rhombohedral ordered Ge<sub>1.5</sub>Si<sub>1.5</sub>N<sub>4</sub> [R3] by PBEsol => static ε<sub>r</sub> 11
trigonal MoS<sub>2</sub>Se<sub>2</sub>Te<sub>2</sub>W<sub>2</sub> [P3m1], ε<sub>biax</sub> = -3% in the (0001) plane by rev-vdW-DF2 => optical reflectivity at a wavelength of 589 nm 41.22 %, index of refraction n for 589 nm light 4.371, k at 589 nm 0.948, index of refraction n for 193 nm light 1.701, k at 193 nm 2.246
rock-salt ZrN [Fm-3m] by r2SCAN => lattice constant a 4.588 Å, mass density 7.238 g/cm3, nearest-neighbor distance averaged over all atoms 2.294 Å, shortest Zr–X distance (X in the first shell) 2.294 Å, distance from Zr to its farthest first-shell neighbor 2.294 Å; vs experiment: a = 4.567 Å (NaCl type), density = 7.09 g/cm³ (cubic, 298 K)
trigonal ordered Rb<sub>0.5</sub>Na<sub>0.5</sub>AgTe [P-3m1] by HSE06 => E<sub>f</sub> -0.7 eV/atom
hexagonal cesium manganese bromide (CsMnBr<sub>3</sub>) [P6<sub>3</sub>/mmc], ε<sub>biax</sub> = -2% in the (0001) plane by PBEsol+U (remark: not the ground state) => theoretical E<sub>g</sub> 2.9 eV
tetragonal Al<sub>2</sub>Fe<sub>5</sub>Ga [P4/mmm] by PBEsol => average volume per atom 11 Å³/atom
cubic LaRu<sub>4</sub>Sb<sub>12</sub> [Im-3] by rev-vdW-DF2 => average volume per atom 25 Å³/atom
orthorhombic Ru<sub>6</sub>Si<sub>5</sub>W [Cmmm] by HSEsol => density of states within about 0.4 eV of the Fermi energy 0.450 states/eV per atom
TaNbCo3Al3 [P4mm] by MS-B86bl => average volume per atom 14 Å³/atom
cubic GeSc<sub>4</sub>Te<sub>3</sub> [Pm-3m] by r2SCAN (remark: doubtful) => density of states within about 0.2 eV of the Fermi energy 0.466 states/eV per atom
tetragonal CZTS (Cu<sub>2</sub>ZnSnS<sub>4</sub>) [P-42c] by SOGGA11-X => theoretical E<sub>g</sub> 3.2 eV
tetragonal CoIr<sub>8</sub> [I4/mmm] by r2SCAN => average volume per atom 14 Å³/atom